Relaxed structures from a DFT study of interstitial H near the interface of Si3N4 on the polar faces of GaN

They can include metastable forms and reference structures, such as a clean host or a free molecule. Learned potentials proposed many of the starting structures, and made any amorphous part.

A periodic cell (Ga75H22N146Si50, net moment 1 μB), relaxed in HSE06:
293
Lattice="11.4786 0 0 -0.4415 11.4701 0 -0.2932 -0.2245 23.9293" pbc="T T T"
N 10.186 1.233 0.462
N 0.047 6.62 0.533
N 9.198 4.4 0.687
N 6.136 4.974 0.75
N 4.338 11.085 0.746
N 7.02 1.961 0.806
N 3.871 2.705 0.832
N 0.784 3.562 0.838
N 2.183 8.853 0.826
N 10.555 9.63 0.781
N 1.708 0.427 0.857
N 3.072 5.77 0.877
N 8.319 7.352 0.915
N 5.283 8.073 0.887
N 7.441 10.396 0.985
Ga 8.763 2.496 1.257
Ga 10.149 7.834 1.339
Ga 9.249 10.966 1.314
Ga 6.559 0.262 1.435
Ga 3.402 0.889 1.441
Ga 0.427 1.677 1.366
Ga 5.717 3.165 1.408
Ga 10.968 4.87 1.412
Ga 7.856 5.559 1.445
Ga 4.766 6.26 1.412
Ga 1.795 7.024 1.359
Ga 0.856 10.177 1.385
Ga 2.603 4.076 1.461
Ga 7.017 8.615 1.547
Ga 3.935 9.337 1.473
N 0.368 1.738 3.339
N 8.81 2.502 3.271
N 10.978 4.829 3.333
N 1.701 7.086 3.345
N 10.115 7.842 3.304
N 9.231 10.934 3.294
N 6.547 0.19 3.389
N 3.491 0.942 3.393
N 5.668 3.257 3.364
N 2.582 3.995 3.402
N 7.883 5.546 3.367
N 4.826 6.314 3.38
N 3.92 9.362 3.395
N 0.824 10.118 3.358
N 7.013 8.61 3.452
Ga 1.695 0.446 3.977
Ga 10.103 1.232 3.988
Ga 7.024 1.99 3.951
Ga 3.913 2.728 4.019
Ga 0.813 3.507 3.993
Ga 9.22 4.266 3.975
Ga 6.113 5.027 4.014
Ga 3.033 5.803 3.972
Ga -0.044 6.598 4.009
Ga 8.36 7.331 4.007
Ga 5.239 8.082 4.046
Ga 2.133 8.858 4.01
Ga 10.54 9.642 3.97
Ga 7.468 10.423 4
Ga 4.358 11.152 4.045
N 7.011 1.983 5.923
N 0.811 3.508 5.948
N 9.217 4.273 5.926
N 3.024 5.803 5.938
N 8.345 7.341 5.948
N 10.531 9.644 5.93
N 1.692 0.454 5.951
N 10.096 1.22 5.951
N 3.905 2.739 5.969
N 6.118 5.03 5.954
N -0.065 6.58 5.955
N 5.23 8.094 5.98
N 2.134 8.872 5.959
N 7.458 10.411 5.952
N 4.347 11.156 5.989
Ga 6.563 0.205 6.591
Ga 3.449 0.961 6.611
Ga 0.383 1.728 6.615
Ga 8.766 2.49 6.578
Ga 5.676 3.24 6.581
Ga 2.579 4.021 6.588
Ga 10.98 4.786 6.583
Ga 7.887 5.55 6.557
Ga 4.786 6.298 6.588
Ga 1.714 7.083 6.583
Ga 10.104 7.875 6.594
Ga 7.006 8.622 6.568
Ga 3.896 9.368 6.602
Ga 0.811 10.148 6.61
Ga 9.218 10.908 6.604
N 8.755 2.495 8.53
N 5.663 3.236 8.532
N 2.572 4.017 8.546
N 10.985 4.788 8.535
N 7.877 5.563 8.493
N 4.784 6.288 8.535
N 1.71 7.087 8.525
N 10.103 7.902 8.544
N 6.992 8.625 8.512
N 3.886 9.354 8.541
N 6.544 0.192 8.552
N 3.441 0.964 8.566
N 0.383 1.725 8.588
N 0.81 10.146 8.582
N 9.21 10.907 8.566
Ga 9.199 4.298 9.124
Ga 6.124 5.016 9.145
Ga -0.061 6.598 9.13
Ga 8.329 7.352 9.115
Ga 5.229 8.082 9.129
Ga 10.08 1.226 9.189
Ga 6.988 1.979 9.177
Ga 3.892 2.749 9.201
Ga 0.827 3.513 9.229
Ga 3.006 5.799 9.184
Ga 2.127 8.857 9.212
Ga 7.438 10.395 9.181
Ga 4.313 11.139 9.164
Ga 1.701 0.439 9.271
Ga 10.54 9.677 9.277
N 9.186 4.336 11.05
N -0.074 6.631 11.049
N 8.332 7.375 11.03
N 10.049 1.241 11.132
N 6.981 1.963 11.143
N 6.132 4.983 11.095
N 2.992 5.803 11.128
N 5.234 8.048 11.066
N 4.267 11.089 11.1
N 3.884 2.757 11.156
N 0.814 3.527 11.223
N 2.131 8.832 11.171
N 7.416 10.393 11.152
N 1.706 0.424 11.252
N 10.54 9.74 11.312
Ga 10.947 4.865 11.648
Ga 6.463 0.16 11.7
Ga 8.759 2.562 11.699
Ga 7.86 5.622 11.711
Ga 4.785 6.251 11.682
Ga 10.078 7.893 11.726
Ga 6.986 8.584 11.698
Ga 3.917 9.279 11.738
Ga 3.478 0.963 11.843
Ga 0.342 1.71 11.836
Ga 5.653 3.218 11.759
Ga 1.66 7.048 11.805
Ga 2.588 4.053 11.902
Ga 9.112 10.998 11.858
Ga 0.914 10.102 12.004
H 3.732 1.127 13.429
H 0.202 1.517 13.379
N 6.082 0.032 13.529
N 8.908 2.944 13.556
N 10.774 5.191 13.581
N 8.066 5.772 13.628
N 4.994 6.096 13.573
N 9.978 7.81 13.621
N 6.964 8.273 13.588
N 1.374 7.122 13.725
N 4.03 8.673 13.732
N 2.917 4.283 13.779
N 5.547 3.134 13.858
N 8.982 -0.008 13.952
H -0.041 4.526 14.005
N 1.528 9.806 13.965
H 6.515 3.388 14.083
Si 9.132 4.568 14.078
Si 8.384 7.413 14.148
H 4.236 9.603 14.121
Si 5.471 7.6 14.177
Si 4.518 4.654 14.33
Si -0.242 6.828 14.26
H 0.428 2.646 14.455
Si 2.352 8.327 14.47
H 9.275 10.967 14.505
Si 5.564 1.342 14.561
Si 6.909 11.18 14.622
Si 8.801 1.709 14.723
N 0.53 3.392 15.145
N 7.216 1.368 15.302
Si 2.148 3.913 15.252
Si 0.853 10.579 15.264
N 1.473 0.791 15.508
N 9.194 4.328 15.743
N 10.633 10.634 15.7
N 3.338 2.741 15.819
N 8.456 7.869 15.85
N 4.591 0.46 15.861
N 10.073 1.831 15.904
N 5.667 7.622 15.885
N 6.462 10.153 15.887
N -0.409 6.785 16.013
N 4.661 4.848 16.054
Si 2.977 1.181 16.247
Si 10.593 3.448 16.166
N 2.769 8.008 16.155
Si -0.142 0.792 16.294
H 9.04 5.114 16.358
N 1.924 5.239 16.398
Si 7.003 8.581 16.415
Si 4.522 3.356 16.925
Si 9.793 7.596 16.909
Si 4.349 7.904 16.878
N 1.249 10.004 16.898
Si 5.141 10.823 16.853
H 6.444 2.095 17.03
Si 0.472 5.739 17.15
Si 3.417 5.389 17.196
Si -0.401 10.196 17.321
N 4.183 9.546 17.5
H 8.211 10.936 17.478
N 11.063 4.177 17.614
Si 2.463 9.12 17.586
N 5.702 2.411 17.658
H 6.843 6 17.834
N 2.576 1.336 17.9
N -0.155 0.318 18.026
N 10.288 8.913 17.982
N 9.427 6.419 18.088
N 4.048 6.69 18.092
N 7.078 8.728 18.112
N 6.595 0.066 18.229
N 3.509 3.99 18.181
H 1.994 0.615 18.297
N 0.623 6.736 18.577
Si 7.526 10.376 18.702
Si 7.958 5.989 18.794
Si 2.73 2.694 18.912
Si 5.745 1.418 19.145
Si 10.082 3.86 19.059
N 9.671 2.183 19.194
N 2.112 8.827 19.332
N 8.403 4.44 19.378
Si 10.596 6.487 19.376
Si 10.4 0.644 19.484
H 8.691 2.172 19.456
Si 6.552 8.155 19.68
Si 10.156 9.286 19.711
N 9.053 10.636 19.703
Si 4.303 6.299 19.811
N 5.016 -0.129 19.914
N 4.034 2.185 19.945
Si 1.617 7.249 19.936
N 1.451 3.015 20.025
N 10.994 4.947 20.064
N 5.446 4.918 20.171
N 7.524 6.867 20.232
N 4.942 7.938 20.242
N 6.715 9.791 20.232
N 6.46 2.516 20.348
N 2.599 5.859 20.267
N 9.947 7.739 20.337
N 2.181 0.319 20.488
Si 7.134 4.095 20.45
Si 1.189 4.65 20.619
Si 1.766 10.05 20.577
Si 4.939 3.368 20.738
N 0.041 9.857 20.659
Si 3.82 0.662 20.782
Si 4.87 9.733 20.763
Si 1.182 1.581 21.083
N 11.058 0.919 21.195
H -0.32 10.667 21.175
Si 8.716 7.361 21.461
H 0.21 8.21 21.523
N 0.739 7.339 21.561
N 3.206 9.91 21.638
Si 7.344 10.109 21.83
N 8.419 0.294 22.164
N 7.371 4.322 22.187
N 0.812 4.813 22.323
N 8.229 8.735 22.303
N 4.128 0.943 22.442
N 4.506 3.625 22.376
N 9.569 6.005 22.356
N 5.604 10.156 22.357
Si 9.853 1.252 22.527
N 10.147 3.028 22.536
H 7.631 0.788 22.594
N 1.714 2.283 22.565
H 5.463 6.111 22.556
Si -0.143 6.214 22.636
Si 8.988 4.389 22.844
Si 5.784 4.72 22.931
Si 4.127 10.825 22.926
Si 3.453 2.388 23.047
Si 0.407 3.342 23.046
H 1.937 8.626 23.735
H 10.186 9.39 23.692
H 7.976 7.293 23.835
H 5.034 7.896 23.799
H 6.996 10.061 23.922

A periodic cell (Ga75H22N146Si50, charge -1), relaxed in HSE06:
293
Lattice="11.4786 0 0 -0.4415 11.4701 0 -0.2932 -0.2245 23.9293" pbc="T T T"
N 10.178 1.242 0.458
N 0.04 6.629 0.539
N 9.196 4.406 0.684
N 4.334 11.082 0.749
N 7.015 1.967 0.819
N 3.86 2.717 0.832
N 0.779 3.569 0.836
N 6.148 4.982 0.755
N 2.179 8.858 0.825
N 10.551 9.638 0.78
N 1.702 0.435 0.863
N 3.07 5.777 0.887
N 8.318 7.36 0.918
N 5.28 8.078 0.884
N 7.439 10.4 0.979
Ga 8.761 2.502 1.248
Ga 10.147 7.841 1.338
Ga 9.244 10.976 1.305
Ga 6.551 0.262 1.422
Ga 3.403 0.897 1.426
Ga 0.419 1.685 1.357
Ga 5.708 3.175 1.397
Ga 10.964 4.877 1.407
Ga 7.859 5.564 1.447
Ga 4.771 6.261 1.403
Ga 1.79 7.03 1.354
Ga 0.853 10.182 1.379
Ga 2.598 4.08 1.458
Ga 7.015 8.622 1.541
Ga 3.933 9.341 1.471
N 0.366 1.743 3.337
N 8.809 2.506 3.271
N 10.976 4.833 3.333
N 1.699 7.09 3.346
N 10.114 7.847 3.306
N 9.23 10.938 3.292
N 6.546 0.191 3.385
N 3.49 0.945 3.389
N 5.665 3.262 3.363
N 2.58 3.999 3.404
N 7.885 5.551 3.372
N 4.827 6.317 3.378
N 7.012 8.614 3.45
N 3.919 9.364 3.396
N 0.823 10.121 3.357
Ga 7.022 1.993 3.941
Ga 1.696 0.451 3.969
Ga 10.101 1.236 3.985
Ga 3.912 2.731 4.015
Ga 0.811 3.511 3.99
Ga 9.22 4.269 3.974
Ga 6.112 5.029 4.011
Ga 3.033 5.806 3.966
Ga -0.045 6.602 4.008
Ga 8.359 7.336 4.006
Ga 5.239 8.085 4.043
Ga 2.132 8.861 4.009
Ga 10.538 9.647 3.967
Ga 7.466 10.427 3.996
Ga 4.357 11.156 4.04
N 1.693 0.455 5.949
N 7.011 1.984 5.92
N 0.812 3.51 5.948
N 9.219 4.274 5.928
N 3.026 5.804 5.937
N 10.531 9.646 5.929
N 10.097 1.221 5.951
N 3.906 2.74 5.968
N 6.12 5.031 5.954
N -0.063 6.581 5.956
N 8.346 7.343 5.95
N 5.231 8.095 5.98
N 2.134 8.873 5.959
N 7.458 10.412 5.951
N 4.348 11.157 5.987
Ga 6.564 0.207 6.59
Ga 3.45 0.962 6.61
Ga 0.384 1.729 6.614
Ga 8.766 2.49 6.577
Ga 5.677 3.24 6.58
Ga 2.581 4.022 6.588
Ga 10.982 4.787 6.585
Ga 7.888 5.551 6.557
Ga 4.787 6.298 6.589
Ga 1.716 7.084 6.584
Ga 10.106 7.877 6.595
Ga 7.007 8.624 6.569
Ga 3.898 9.369 6.601
Ga 0.812 10.149 6.609
Ga 9.219 10.909 6.605
N 8.757 2.494 8.531
N 5.665 3.234 8.532
N 2.575 4.016 8.547
N 10.989 4.788 8.536
N 7.879 5.561 8.494
N 4.787 6.285 8.537
N 1.715 7.086 8.527
N 10.107 7.902 8.545
N 6.994 8.625 8.514
N 3.889 9.353 8.541
N 6.547 0.192 8.552
N 3.444 0.963 8.565
N 0.385 1.725 8.587
N 0.813 10.143 8.58
N 9.212 10.905 8.566
Ga 9.203 4.297 9.126
Ga -0.056 6.598 9.134
Ga 8.332 7.351 9.116
Ga 5.23 8.079 9.134
Ga 10.083 1.224 9.192
Ga 6.991 1.978 9.182
Ga 3.895 2.747 9.207
Ga 0.831 3.511 9.234
Ga 6.126 5.013 9.151
Ga 3.01 5.797 9.191
Ga 2.13 8.857 9.218
Ga 7.44 10.395 9.187
Ga 4.316 11.137 9.169
Ga 1.703 0.437 9.271
Ga 10.543 9.677 9.283
N 9.194 4.333 11.05
N 8.337 7.37 11.028
N 10.053 1.236 11.132
N 6.987 1.963 11.146
N 6.137 4.978 11.099
N 2.996 5.799 11.135
N -0.066 6.628 11.052
N 5.236 8.042 11.068
N 4.271 11.087 11.101
N 1.706 0.418 11.244
N 3.889 2.753 11.16
N 0.821 3.523 11.227
N 2.137 8.83 11.174
N 7.419 10.39 11.156
N 10.544 9.737 11.314
Ga 6.465 0.16 11.712
Ga 8.767 2.559 11.703
Ga 10.955 4.863 11.656
Ga 7.866 5.617 11.716
Ga 4.79 6.243 11.696
Ga 10.084 7.889 11.73
Ga 6.99 8.578 11.701
Ga 3.923 9.277 11.749
Ga 0.347 1.705 11.839
Ga 5.657 3.212 11.775
Ga 1.666 7.048 11.817
Ga 3.476 0.956 11.852
Ga 2.596 4.048 11.918
Ga 9.116 10.995 11.875
Ga 0.921 10.1 12.015
H 3.677 1.1 13.429
H 0.218 1.507 13.381
N 6.088 0.034 13.537
N 8.939 2.937 13.555
N 10.789 5.19 13.586
N 8.079 5.759 13.627
N 4.999 6.082 13.585
N 9.983 7.803 13.62
N 6.968 8.25 13.58
N 1.382 7.129 13.734
N 4.041 8.67 13.731
N 2.926 4.275 13.792
N 9.005 -0.019 13.946
N 5.555 3.125 13.868
H -0.027 4.525 14.014
N 1.542 9.811 13.966
H 6.523 3.382 14.092
Si 9.149 4.56 14.082
H 4.257 9.594 14.133
Si 8.39 7.404 14.151
Si 5.476 7.589 14.185
Si -0.234 6.831 14.271
Si 4.527 4.64 14.355
H 0.444 2.637 14.477
Si 2.365 8.334 14.485
H 9.294 10.955 14.507
Si 5.594 1.337 14.596
Si 6.926 11.17 14.624
Si 8.827 1.701 14.725
N 0.537 3.396 15.152
N 7.247 1.366 15.287
Si 2.156 3.911 15.27
Si 0.875 10.587 15.273
N 1.494 0.795 15.528
N 9.202 4.319 15.746
N 10.654 10.631 15.694
N 3.339 2.743 15.84
N 8.461 7.859 15.845
N 4.626 0.473 15.888
N 10.092 1.829 15.916
N 5.67 7.609 15.885
N 6.473 10.125 15.859
N -0.408 6.788 16.018
N 4.672 4.83 16.08
Si 10.606 3.45 16.18
N 2.79 8.027 16.163
Si -0.125 0.784 16.313
Si 3.001 1.181 16.279
H 9.04 5.104 16.363
N 1.928 5.253 16.397
Si 7.008 8.57 16.417
Si 9.787 7.593 16.916
Si 4.37 7.925 16.895
N 1.263 10.006 16.902
Si 5.243 10.864 16.914
Si 4.507 3.341 16.977
H 6.387 2.053 17.057
Si 3.423 5.398 17.205
Si 0.475 5.745 17.157
Si -0.393 10.181 17.321
H 8.387 10.587 17.383
N 4.214 9.57 17.512
N 11.061 4.199 17.62
Si 2.494 9.149 17.599
N 5.665 2.37 17.708
H 6.818 5.982 17.836
N 2.583 1.359 17.93
N -0.155 0.296 18.031
N 10.316 8.891 17.99
N 6.772 0.112 18.13
N 9.401 6.42 18.09
N 4.051 6.699 18.098
N 7.04 8.676 18.109
N 3.477 4.004 18.198
H 2.044 0.615 18.345
N 0.611 6.729 18.59
Si 7.542 10.362 18.611
H 8.754 2.112 18.751
Si 7.928 5.985 18.799
Si 2.664 2.731 18.945
Si 5.904 1.252 19.119
Si 10.074 3.868 19.074
N 9.674 2.183 19.175
N 2.107 8.837 19.337
N 8.374 4.419 19.35
Si 10.57 6.507 19.373
Si 10.385 0.644 19.483
Si 6.524 8.16 19.685
Si 10.146 9.298 19.71
N 9.038 10.641 19.696
Si 4.297 6.301 19.822
N 4.971 -0.048 19.944
Si 1.611 7.257 19.94
N 1.291 3.027 19.972
N 3.787 2.314 20.147
N 10.941 4.975 20.083
N 5.438 4.91 20.174
N 7.505 6.87 20.237
N 6.686 9.806 20.202
N 6.389 2.476 20.335
N 2.58 5.859 20.273
N 9.926 7.753 20.339
N 4.92 7.94 20.259
Si 7.12 4.03 20.429
N 2.155 0.316 20.51
Si 1.137 4.659 20.613
Si 1.759 10.056 20.594
Si 4.901 3.37 20.741
Si 4.848 9.774 20.746
N 0.028 9.857 20.671
Si 3.782 0.744 20.801
Si 1.158 1.601 21.066
N 11.034 0.935 21.184
H -0.331 10.672 21.178
Si 8.69 7.375 21.456
H 0.196 8.225 21.521
N 0.721 7.351 21.565
N 3.187 9.887 21.657
Si 7.322 10.123 21.796
N 8.402 0.303 22.162
N 7.379 4.284 22.17
N 0.787 4.829 22.325
N 8.206 8.752 22.298
N 5.592 10.179 22.345
N 4.541 3.634 22.41
N 9.548 6.023 22.369
N 4.096 0.94 22.475
Si 9.834 1.263 22.504
N 1.704 2.311 22.546
N 10.143 3.037 22.536
H 7.61 0.798 22.581
H 5.516 6.117 22.561
Si -0.163 6.231 22.632
Si 8.984 4.394 22.832
Si 5.808 4.717 22.926
Si 4.107 10.823 22.915
Si 3.453 2.408 23.035
Si 0.398 3.353 23.041
H 1.939 8.634 23.734
H 10.18 9.395 23.69
H 7.977 7.295 23.837
H 5.031 7.906 23.795
H 7.011 10.063 23.912
